Simulation summary

Q: What does r2SCAN on r2SCAN+rVV10 geometries give for a C atom (in C2H7NOSb; bonded to 3 H and N; C-N 1.46 Å) of the adsorbed product of the step O-Sb(NMe2)2* + H2O → O-Sb(NMe2)(OH)* + HNMe2 (earlier: Sb(NMe2)3 binds at O-H and loses NMe2 as HNMe2) on OH-terminated α-cristobalite SiO2(101) bearing 4.9 single Si–OH groups per square nanometer (coverage 0.61 per nm²) (remark: the product may have lower forms; less sure, as electrons probably drifted into a level that the hole pulls down)?
A: The atoms-in-molecules (AIM) charge on C with the core vacancy present and its charge counted is -0.77 e and the increase in the adsorbate's Bader electron population with the core hole (an overestimate of the charge transfer) is 0.10.